First-principles data

compound; symmetry; method; result
Hf4ZnP; I422; DFT (r2SCAN); "mean Bader basin volume (Hf) 18.0 Å³; mean Bader basin volume (Zn) 17.9 Å³; mean Bader basin volume (P) 20.9 Å³"
ordered Sr0.5Ca1.5Zn; P4mm; DFT (r2SCAN); "electrons per atom (filled shells, Zn 3d) 10; band centre from the Fermi level (filled shells, Zn 3d) -7.13 eV"
ordered Ba0.5Sr2.5Au2; C2/m; DFT (r2SCAN); volume 34.3 Å³ per atom
Ag5AuF4; Cm; hybrid DFT (HSE06); calculated band gap 2.03 eV
ScTaCo2Bi2; Pmn21; DFT (r2SCAN); "electron density of states mass 3.2 m_e; effective density of conduction states at 300 K 1.4e+20 per cm³; distance to the next conduction band 0.00 eV; hole mass 0.92 m_e; hole density of states mass 1.6 m_e; effective density of valence states at 300 K 4.9e+19 per cm³"
SbAsTeSe2; R3m; r2SCAN + SOC; "valence spin splitting 53 meV; valence spin splitting coefficient α 1.6 eV Å; conduction spin splitting 8 meV; conduction spin splitting coefficient α 0.67 eV Å"
ScTaRuIr; F-43m; DFT (r2SCAN); "permittivity at 633 nm (ε1) 7.5; permittivity at 633 nm (ε2) 18"
Ca5YS6; C2/m; DFT (r2SCAN); "elastic constant (C44) 56.4 GPa; elastic constant (C55) 56.1 GPa; elastic constant (C66) 46.7 GPa; elastic constant (C15) -13.3 GPa; elastic constant (C25) 13.7 GPa; elastic constant (C35) 0.1 GPa"